Computed values

PBEsol+DMFT predicts that Ir7Fe [No. 225] (remark: not the ground state) has a largest long-lived d-shell local moment in the paramagnetic state of 1.345 μB, a largest instantaneous d-electron local moment of 2.228 μB and a mass enhancement m*/m of 1.428.